- cinnabar-phase cadmium(II) telluride, vanadium at the Cd position, 1 in 12: DFT-PBEsol total spin moment m_s of the cell 3 μB, maximum site-projected spin moment 2.554 μB
- orthorhombic potassium metaniobate, N_O (5-fold site), 1 in 24: MS-PBEl total spin moment m_s of the cell 1 μB, maximum site-projected spin moment 0.521 μB
- ilmenite cadmium metastannate, Fe_Sn, 1 in 8: PBEsol+SOC total spin moment m_s of the cell 2.079 μB, maximum site-projected spin moment 1.834 μB, maximum magnitude of the site-projected orbital moment 0.005 μB
- Mg3BN3 (P63/mmc), Pt substituting for B, 1 in 6: DFT-r2SCAN total spin moment m_s of the cell 1 μB, maximum site-projected spin moment 0.400 μB
- Al3N2P (#8), V_P (q = 0) (site 2 of 2), 36-atom cell: DFT (LDA) total spin moment m_s of the cell 1 μB, maximum site-projected spin moment 0.098 μB
- Mg3Cd5S8 (R3m), neutral Mg vacancy (site 2 of 3), 48-atom cell: DFT (LDA) (remark: doubtful: the moment doesn't fit the electron count, so bands are partly filled on this k-mesh) total spin moment m_s of the cell 1.607 μB, maximum site-projected spin moment 0.228 μB
- Ba3Nb2O9Sr (#164), Hf_Nb, 1 in 4: DFT (LDA) total spin moment m_s of the cell 0.999 μB, maximum site-projected spin moment 0.252 μB
- HfO8TiZr2 (#111), Li_i (q = 0), 24-atom cell: DFT-PBEsol total spin moment m_s of the cell 1 μB, maximum site-projected spin moment 0.315 μB